Calculated properties

With PBEsol+DMFT at 600 K with a fixed double counting, paramagnetic, we obtain for CrRu4Ga2Al (I41/amd) a gap in the paramagnetic DMFT spectral function of 0.0 eV, a ratio of the DMFT effective mass to the band mass of 2.00, a DMFT instantaneous local magnetic moment of 2.58 μB and a DMFT persistent local moment of 1.90 μB. With PBEsol+DMFT at 600 K with a fixed double counting, paramagnetic, we obtain for Mn2BN (P-6m2) (double counting: fixed, bands: pbesol, kelvin: 600) a gap in the paramagnetic DMFT spectral function of 0.0 eV, a ratio of the DMFT effective mass to the band mass of 1.33, a γ_DMFT per f.u. of 7.2 mJ/(mol K²), a DMFT persistent local moment of 0.23 μB and a largest equal-time local moment along one axis in DMFT of 1.87 μB. With PBEsol+DMFT at 600 K with a fixed double counting, paramagnetic, we obtain for ZnPd2Ti (Fm-3m, cubic) (double counting: fixed, bands: pbesol, kelvin: 600) a gap in the paramagnetic DMFT spectral function of 0.0 eV, a ratio of the DMFT effective mass to the band mass of 1.19, a γ_DMFT per f.u. of 8.2 mJ/(mol K²), a maximum single-axis long-lived local moment of the paramagnetic phase from DMFT of 0.28 μB and a largest equal-time local moment along one axis in DMFT of 1.64 μB. With PBEsol+DMFT at 600 K with a fixed double counting, paramagnetic, we obtain for K4Ti5(CN2)10 (C2/m) (double counting: fixed, bands: pbesol, kelvin: 600) a gap in the paramagnetic DMFT spectral function of 0.0 eV, a ratio of the DMFT effective mass to the band mass of 2.07, a γ_DMFT per f.u. of 66.8 mJ/(mol K²), a maximum single-axis long-lived local moment of the paramagnetic phase from DMFT of 0.53 μB and a largest equal-time local moment along one axis in DMFT of 1.44 μB. With r²SCAN+DMFT at 600 K with a fixed double counting, paramagnetic, we obtain for CoMnYSi2 (P4/nmm, tetragonal) (double counting: fixed, bands: r2scan, kelvin: 600) a gap in the paramagnetic DMFT spectral function of 0.0 eV. Calculations on Fe4LaBaAs4 (P4/mmm, tetragonal) (double counting: fixed, bands: r2scan, kelvin: 600) with r²SCAN+DMFT at 600 K with a fixed double counting, paramagnetic yield a gap in the paramagnetic DMFT spectral function of 0.0 eV, a maximum single-axis long-lived local moment of the paramagnetic phase from DMFT of 1.33 μB and a largest equal-time local moment along one axis in DMFT of 2.19 μB. Calculations on NbTiBa2O6 (I4_1/amd, tetragonal) (double counting: following, bands: r2scan, kelvin: 600) with r²SCAN+DMFT at 600 K, paramagnetic yield a gap in the paramagnetic DMFT spectral function of 0.0 eV, a ratio of the DMFT effective mass to the band mass of 1.23, a γ_DMFT per f.u. of 5.0 mJ/(mol K²), a maximum single-axis long-lived local moment of the paramagnetic phase from DMFT of 0.20 μB and a largest equal-time local moment along one axis in DMFT of 1.45 μB. With r²SCAN+DMFT at 600 K with a fixed double counting, paramagnetic, we obtain for BeMn3Nb3Si2 (P-62m, hexagonal) (double counting: fixed, bands: r2scan, kelvin: 600) a gap in the paramagnetic DMFT spectral function of 0.0 eV, a maximum single-axis long-lived local moment of the paramagnetic phase from DMFT of 0.56 μB and a largest equal-time local moment along one axis in DMFT of 2.11 μB. Calculations on La3Pd7Ge4 (C2/m) with PBEsol+DMFT at 600 K with a fixed double counting, paramagnetic yield a gap in the paramagnetic DMFT spectral function of 0.0 eV, a ratio of the DMFT effective mass to the band mass of 1.02, a γ_DMFT per f.u. of 18.6 mJ/(mol K²), a largest equal-time local moment along one axis in DMFT of 0.75 μB and a maximum single-axis long-lived local moment of the paramagnetic phase from DMFT of 0.03 μB. Calculations on Al2Rh2FeSc (P4/mmm, tetragonal) (double counting: fixed, bands: r2scan, kelvin: 600) with r²SCAN+DMFT at 600 K with a fixed double counting, paramagnetic yield a gap in the paramagnetic DMFT spectral function of 0.0 eV, a ratio of the DMFT effective mass to the band mass of 1.39, a γ_DMFT per f.u. of 7.4 mJ/(mol K²), a maximum single-axis long-lived local moment of the paramagnetic phase from DMFT of 0.42 μB and a largest equal-time local moment along one axis in DMFT of 1.69 μB. Calculations on Rh2Fe (I4/mmm, tetragonal) with PBEsol+DMFT at 600 K with a fixed double counting, paramagnetic yield a gap in the paramagnetic DMFT spectral function of 0.0 eV, a largest equal-time local moment along one axis in DMFT of 2.69 μB and a maximum single-axis long-lived local moment of the paramagnetic phase from DMFT of 2.32 μB. Calculations on PdFe4Nb5 (C2/m, monoclinic) (double counting: fixed, bands: r2scan, kelvin: 600) with r²SCAN+DMFT at 600 K with a fixed double counting, paramagnetic yield a gap in the paramagnetic DMFT spectral function of 0.0 eV, a maximum single-axis long-lived local moment of the paramagnetic phase from DMFT of 0.99 μB and a largest equal-time local moment along one axis in DMFT of 2.04 μB. With PBEsol+DMFT at 600 K with a fixed double counting, paramagnetic, we obtain for In5NiV2 (P4/mbm, tetragonal) (double counting: fixed, bands: pbesol, kelvin: 600) a gap in the paramagnetic DMFT spectral function of 0.0 eV, a ratio of the DMFT effective mass to the band mass of 3.43, a γ_DMFT per f.u. of 59.6 mJ/(mol K²), a maximum single-axis long-lived local moment of the paramagnetic phase from DMFT of 1.99 μB and a largest equal-time local moment along one axis in DMFT of 2.71 μB. With r²SCAN+DMFT at 600 K, paramagnetic, we obtain for Cu8Pb3O16 (P-4, tetragonal) (double counting: following, bands: r2scan, kelvin: 600) a gap in the paramagnetic DMFT spectral function of 0.0 eV, a ratio of the DMFT effective mass to the band mass of 1.23, a γ_DMFT per f.u. of 30.3 mJ/(mol K²), a maximum single-axis long-lived local moment of the paramagnetic phase from DMFT of 0.12 μB and a largest equal-time local moment along one axis in DMFT of 0.82 μB. Calculations on BaCuTiTe3 (Cmcm) (double counting: fixed, bands: r2scan, kelvin: 600) with r²SCAN+DMFT at 600 K with a fixed double counting, paramagnetic yield a gap in the paramagnetic DMFT spectral function of 0.0 eV, a maximum single-axis long-lived local moment of the paramagnetic phase from DMFT of 1.03 μB and a largest equal-time local moment along one axis in DMFT of 1.62 μB. With PBEsol+DMFT at 600 K with a fixed double counting, paramagnetic, we obtain for Co3CaC (Pm-3m, cubic) (double counting: fixed, bands: pbesol, kelvin: 600) a gap in the paramagnetic DMFT spectral function of 0.0 eV, a ratio of the DMFT effective mass to the band mass of 2.09, a γ_DMFT per f.u. of 28.8 mJ/(mol K²), a maximum single-axis long-lived local moment of the paramagnetic phase from DMFT of 0.43 μB and a largest equal-time local moment along one axis in DMFT of 1.44 μB. With r²SCAN+DMFT at 600 K with U = 8 eV and a fixed double counting, paramagnetic, we obtain for Al2Mn5Nb3 (I4/m, tetragonal) (u: 8.0, double counting: fixed, bands: r2scan, kelvin: 600) a gap in the paramagnetic DMFT spectral function of 0.0 eV, a maximum single-axis long-lived local moment of the paramagnetic phase from DMFT of 1.13 μB and a largest equal-time local moment along one axis in DMFT of 2.25 μB. Calculations on Pd11CoTi3Sc (Amm2, orthorhombic) (double counting: fixed, bands: pbesol, kelvin: 600) with PBEsol+DMFT at 600 K with a fixed double counting, paramagnetic yield a gap in the paramagnetic DMFT spectral function of 0.0 eV, a ratio of the DMFT effective mass to the band mass of 2.05, a γ_DMFT per f.u. of 53.1 mJ/(mol K²), a maximum single-axis long-lived local moment of the paramagnetic phase from DMFT of 1.08 μB and a largest equal-time local moment along one axis in DMFT of 1.66 μB. Calculations on Ru2Mn (Cmcm, orthorhombic) (double counting: fixed, bands: pbesol, kelvin: 600) with PBEsol+DMFT at 600 K with a fixed double counting, paramagnetic yield a gap in the paramagnetic DMFT spectral function of 0.0 eV, a ratio of the DMFT effective mass to the band mass of 1.43, a γ_DMFT per f.u. of 9.4 mJ/(mol K²), a maximum single-axis long-lived local moment of the paramagnetic phase from DMFT of 0.63 μB and a largest equal-time local moment along one axis in DMFT of 2.22 μB. With PBEsol+DMFT at 600 K with a fixed double counting, paramagnetic, we obtain for AlFeTi (Pnma, orthorhombic) (double counting: fixed, bands: pbesol, kelvin: 600) a gap in the paramagnetic DMFT spectral function of 0.0 eV, a ratio of the DMFT effective mass to the band mass of 2.60, a γ_DMFT per f.u. of 37.9 mJ/(mol K²), a maximum single-axis long-lived local moment of the paramagnetic phase from DMFT of 1.30 μB and a largest equal-time local moment along one axis in DMFT of 2.09 μB. Calculations on Ni2CaH2 (I4/mmm, tetragonal) (u: 5.0, double counting: fixed, bands: pbesol, kelvin: 600) with PBEsol+DMFT at 600 K with U = 5 eV and a fixed double counting, paramagnetic yield a gap in the paramagnetic DMFT spectral function of 0.0 eV, a ratio of the DMFT effective mass to the band mass of 1.40, a γ_DMFT per f.u. of 16.2 mJ/(mol K²), a maximum single-axis long-lived local moment of the paramagnetic phase from DMFT of 0.20 μB and a largest equal-time local moment along one axis in DMFT of 1.03 μB. With PBEsol+DMFT at 600 K with a fixed double counting, paramagnetic, we obtain for Mn3Ta3C (I4_1md, tetragonal) (double counting: fixed, bands: pbesol, kelvin: 600) a gap in the paramagnetic DMFT spectral function of 0.0 eV, a ratio of the DMFT effective mass to the band mass of 2.42, a γ_DMFT per f.u. of 68.0 mJ/(mol K²), a DMFT persistent local moment of 1.64 μB and a DMFT instantaneous local magnetic moment of 2.59 μB. Calculations on Pd3Ni2 (P4_132, cubic) (j: 0.0, double counting: fixed, bands: pbesol, kelvin: 600) with PBEsol+DMFT at 600 K with J = 0 eV and a fixed double counting, paramagnetic yield a gap in the paramagnetic DMFT spectral function of 0.0 eV, a ratio of the DMFT effective mass to the band mass of 2.31, a γ_DMFT per f.u. of 96.3 mJ/(mol K²), a maximum single-axis long-lived local moment of the paramagnetic phase from DMFT of 0.58 μB and a largest equal-time local moment along one axis in DMFT of 1.02 μB. Calculations on Ti2Fe2Ir2GaGe (P-4m2) (double counting: fixed, bands: pbesol, kelvin: 600) with PBEsol+DMFT at 600 K with a fixed double counting, paramagnetic yield a gap in the paramagnetic DMFT spectral function of 0.0 eV, a ratio of the DMFT effective mass to the band mass of 2.10, a γ_DMFT per f.u. of 43.5 mJ/(mol K²), a maximum single-axis long-lived local moment of the paramagnetic phase from DMFT of 0.80 μB and a largest equal-time local moment along one axis in DMFT of 1.82 μB.